{"compound": "cadmium aluminum oxide CdAl4O7", "space_group": "C2/c", "system": "conduction electrons", "method": "r²SCAN with spin–orbit coupling", "300 K Seebeck coefficient when doped to 1e+18 carriers per cubic centimeter [uV/K]": -382, "300 K Seebeck coefficient when doped to 1e+19 carriers per cubic centimeter [uV/K]": -194, "300 K Seebeck coefficient when doped to 1e+20 carriers per cubic centimeter [uV/K]": -59}
{"compound": "Ag3PO4", "space_group": "P-43n", "system": "electrons", "method": "HSE06 with spin–orbit coupling", "max. power factor/τ (T = 300 K) [×10¹⁰ W/(m K² s)]": 2.7, "max. power factor/τ (T = 600 K) [×10¹⁰ W/(m K² s)]": 7.4, "max. power factor/τ (T = 900 K) [×10¹⁰ W/(m K² s)]": 13}
{"compound": "nitratine (NaNO3)", "method": "r2SCAN", "rms atomic displacement of sodium per Cartesian direction at 0 K [Å]": 0.069, "rms atomic displacement of nitrogen per Cartesian direction at 0 K [Å]": 0.060, "rms atomic displacement of oxygen per Cartesian direction at 0 K [Å]": 0.076}
{"compound": "GdOBr", "space_group": "P4/nmm", "method": "r²SCAN+rVV10", "mean atomic volume [Å^3/atom]": 20.3}
{"compound": "platinum tin silicide Pt2SnSi2", "space_group": "P63/mmc", "method": "r2SCAN", "temperature coefficient of resistivity at 300 K [% per K]": 0.36, "resistivity ρ at T = 77 K [μΩ·cm]": 2.2, "300 K resistivity of a 8 nm line along the most conductive of the three axes [μΩ·cm]": 23, "current-weighted carrier mean free path ℓ (300 K) [nm]": 11, "Drude scattering time τ at 300 K [fs]": 11, "electronic thermal conductivity κ_e at 300 K estimated using the Wiedemann-Franz law [W m-1 K-1]": 59}
{"compound": "SrSi7P10", "space_group": "P1", "method": "HSE06 with spin–orbit coupling", "undoped Seebeck coefficient along the best-conducting direction at 900 K [uV/K]": -552, "S (undoped, second-best conducting axis, 900 K) [uV/K]": -629, "thermopower S at 900 K (undoped, direction of third-highest electrical conductivity) [uV/K]": -566}
{"compound": "zinc-blende CdSe", "space_group": "F-43m", "method": "r2SCAN", "dimensionless Fröhlich hole–LO-phonon coupling strength": 0.98, "dimensionless Fröhlich coupling strength for conduction electrons": 0.37}
{"compound": "Ba6IrP2Br3", "space_group": "C2/m", "system": "at 300 K", "method": "r²SCAN+rVV10", "50% thermal conductivity accumulation frequency at 100 nm grain size [cm-1]": 43, "90% thermal conductivity accumulation frequency at 100 nm grain size [cm-1]": 92}
{"compound": "barium yttrium copper telluride BaYCuTe3", "space_group": "Cmcm", "system": "600 K", "method": "r²SCAN+rVV10", "cubic anharmonic force as a percentage of the harmonic force at classical thermal displacements": 30, "percent 4-phonon contribution to τ⁻¹ of heat-carrying phonons": 21, "coherence contribution to lattice thermal conductivity in percent": 22}
{"compound": "ordered Ag2Te0.75Se0.25", "space_group": "P1", "method": "r²SCAN with spin–orbit coupling", "remark": "The undoped crystal's own electrons and holes change the coefficient by 10 μV/K or more up to 10¹⁹ per cm³ at 600 K and up to 10²⁰ at 900 K, and the second set's often at heavier doping and lower temperature too. Those values, of which some even have their sign reversed, hang on the gap, and on giving electrons and holes the same relaxation time. r2SCAN usually makes a gap too narrow. HSE06 gives these bands a gap of 0.56 eV", "relaxation-time-normalized conductivity at 300 K (undoped, third-highest principal value) [×10¹⁸ per Ω m s]": 0.0044, "relaxation-time-normalized conductivity at 600 K (undoped, third-highest principal value) [×10¹⁸ per Ω m s]": 0.21, "relaxation-time-normalized conductivity at 900 K (undoped, third-highest principal value) [×10¹⁸ per Ω m s]": 0.88}
{"compound": "lithium gallium sulfide Li5GaS4", "space_group": "P21/m", "method": "r2SCAN", "rms atomic displacement of lithium per Cartesian direction at 0 K [Å]": 0.100, "rms atomic displacement of gallium per Cartesian direction at 0 K [Å]": 0.045, "rms atomic displacement of sulfur per Cartesian direction at 0 K [Å]": 0.056}
{"compound": "rubidium iron oxide Rb4Fe2O5", "space_group": "C2/c", "method": "r²SCAN+U", "mean vibrational wavenumber of the Rb sublattice [cm-1]": 85, "mean vibrational wavenumber of the Fe sublattice [cm-1]": 267, "mean vibrational wavenumber of the O sublattice [cm-1]": 346}
{"compound": "rubidium palladium telluride Rb2PdTe2", "space_group": "Immm", "method": "r²SCAN and r²SCAN+rVV10", "highest polar LO phonon frequency [cm-1]": 202}
{"compound": "gallium tin molybdenum oxide GaSnMoO6", "space_group": "P42nm", "method": "r²SCAN+U", "rms displacement of Ga along c at 298 K [Å]": 0.056, "rms vibrational amplitude of gallium in a direction perpendicular to c at 298 K [Å]": 0.065, "rms displacement of Sn along c at 298 K [Å]": 0.051, "rms vibrational amplitude of tin in a direction perpendicular to c at 298 K [Å]": 0.057, "rms displacement of Mo along c at 298 K [Å]": 0.049, "rms vibrational amplitude of molybdenum in a direction perpendicular to c at 298 K [Å]": 0.054}
{"compound": "magnesium indium nitride Mg4In2N", "space_group": "I41/amd", "method": "r2SCAN", "largest phonon frequency in the Brillouin zone [cm-1]": 527, "phonon band centre [cm-1]": 215, "T_D derived from the average phonon frequency [K]": 412, "largest phonon band gap [cm-1]": 73, "zero-point vibrational energy (ZPVE) [meV atom⁻¹]": 39.9, "constant-volume specific heat (Cv, 298 K) [J/g·K]": 0.460}
{"compound": "double perovskite Ba2LuIrO6", "method": "r2SCAN", "net spin moment [μ_B/atom]": 0.20}